DFT results

Q: What does DFT (r2SCAN) give for Br6CdRbSb [P312]?
A: The mean atomic volume is 38.3 Å^3/atom.